## In8GaBi2 (space group Immm)
r²SCAN results
minimum indium–gallium bond distance d_min: 2.97 Å
shortest In–In bond length: 3.05 Å
minimum indium–bismuth bond distance d_min: 3.21 Å

## NaNp2F9 (space group Pnma, no. 62)
r²SCAN results
minimum neptunium–fluorine bond distance d_min: 2.25 Å
minimum sodium–fluorine bond distance d_min: 2.39 Å

## Ag2PbSbCl8 (space group P2/m, no. 10)
r2SCAN+rVV10 results
minimum antimony–chlorine bond distance d_min: 2.57 Å
minimum silver–chlorine bond distance d_min: 2.64 Å
minimum lead–chlorine bond distance d_min: 2.78 Å

## CsLiUBr6 (space group P-31c, no. 163)
r2SCAN+U results
minimum lithium–bromine bond distance d_min: 2.78 Å
minimum uranium–bromine bond distance d_min: 2.79 Å
minimum cesium–bromine bond distance d_min: 3.64 Å